Simulation summary

Crystal, System, Theory, Remark, Result
"heterobilayer of SnSSe over ZrSe2, stacked AbC AcB, with atomic planes S, Sn, Se from the bottom up in the upper layer", "stacking listed bottom to top, anions in uppercase, layers strained to a common in-plane lattice constant", optB86b-vdW, "not checked against measurements; rough, as the gap is nearly or fully closed", valence band maximum with respect to the top-surface vacuum level -5.370 eV; conduction band minimum relative to the top vacuum level -5.277 eV
HfSe2-supported ZrSSe layer (Se-Zr-S bottom to top) in AbC BcA registry, "stacking listed bottom to top, anions in uppercase, layers strained to a common in-plane lattice constant", rev-vdW-DF2, not checked against measurements, valence band maximum with respect to the top-surface vacuum level -5.614 eV; conduction band minimum relative to the top vacuum level -5.354 eV
bilayer of H-WSeTe (Se-W-Te from the bottom) on H-WSeTe (Te-W-Se from the bottom) in AbA CbC stacking, "atomic planes listed from the bottom, A/B/C for anions and a/b/c for cations", HSE06 on r2SCAN+rVV10 geometries, not checked against measurements, absolute Γ-point VBM position (referenced to the vacuum above) -4.461 eV; projected weight of the highest-energy valence band state on layer 1 from the bottom 50 %; projected weight of the highest-energy valence band state on layer 2 from the bottom 50 %; CB edge position (K point) vs. top vacuum level -3.109 eV; layer-projected weight of the conduction band minimum (CBM) on layer 1 from the bottom 50 %; layer-projected weight of the conduction band minimum (CBM) on layer 2 from the bottom 50 %
bilayer of MoSiGeN4 (N-Ge-N-Mo-N-Si-N from the bottom) on MoSiGeN4 (N-Si-N-Mo-N-Ge-N from the bottom) in AbBcBbA CbBaBbC stacking, "atomic planes listed from the bottom, A/B/C for anions and a/b/c for cations", r2SCAN+rVV10, not checked against measurements, absolute Γ-point VBM position (referenced to the vacuum above) -5.182 eV; projected weight of the highest-energy valence band state on layer 1 from the bottom 50 %; projected weight of the highest-energy valence band state on layer 2 from the bottom 50 %; CB edge position (K point) vs. top vacuum level -3.806 eV; layer-projected weight of the conduction band minimum (CBM) on layer 1 from the bottom 50 %; layer-projected weight of the conduction band minimum (CBM) on layer 2 from the bottom 50 %
"monolayer of Ga2Se2Te adopting the α-In2Se3 structure, layer sequence Te–Ga–Se–Ga–Se from top to bottom", "reversed state with the fourfold cation uppermost, in-plane lattice held at the polar value, polar state having the fourfold cation beneath", r2SCAN+rVV10, not checked against measurements, "VBM with respect to the top-side vacuum level (at 0.29 of the way from Γ to M) -5.026 eV; conduction-band minimum E_CBM at fractional position 0.92 along Γ→M, with the vacuum level above set to zero -3.474 eV"
a bilayer of H-MoSTe (S-Mo-Te from the bottom) on H-MoSTe (Te-Mo-S from the bottom) in AbA BcB stacking, "sites lettered from the bottom, anions in capitals", r2SCAN+rVV10, not checked against measurements, absolute Γ-point VBM position (referenced to the vacuum above) -3.861 eV; projected weight of the highest-energy valence band state on layer 1 from the bottom 47 %; projected weight of the highest-energy valence band state on layer 2 from the bottom 53 %; CB edge position (K point) vs. top vacuum level -3.517 eV; layer-projected weight of the conduction band minimum (CBM) on layer 1 from the bottom 100 %; layer-projected weight of the conduction band minimum (CBM) on layer 2 from the bottom 0.00 %
bilayer of BiTeBr (Te-Bi-Br from the bottom) in AbC BcA stacking, "atomic planes listed from the bottom, A/B/C for anions and a/b/c for cations", r2SCAN+rVV10, not checked against measurements, "valence band maximum with respect to the top-side vacuum level, at 0.24 of the Γ→K distance -6.753 eV; projected weight of the highest-energy valence band state on layer 1 from the bottom 4 %; projected weight of the highest-energy valence band state on layer 2 from the bottom 96 %; E_CBM(Γ) − E_vac (top side) -5.530 eV; layer-projected weight of the conduction band minimum (CBM) on layer 1 from the bottom 93 %; layer-projected weight of the conduction band minimum (CBM) on layer 2 from the bottom 7 %"
"top-layer ZrSSe (S-Zr-Se from the bottom) over bottom-layer GaSe, AbbA CbA stacking", "stacking listed bottom to top, anions in uppercase, layers strained to a common in-plane lattice constant", rev-vdW-DF2 with spin-orbit coupling, not checked against measurements, "valence band maximum with respect to the top-side vacuum level, at 0.14 of the Γ→K distance -5.974 eV; projected weight of the highest-energy valence band state on layer 1 from the bottom 83 %; projected weight of the highest-energy valence band state on layer 2 from the bottom 17 %; conduction band edge at M with respect to the vacuum level above the slab -5.373 eV; layer-projected weight of the conduction band minimum (CBM) on layer 1 from the bottom 2 %; layer-projected weight of the conduction band minimum (CBM) on layer 2 from the bottom 98 %"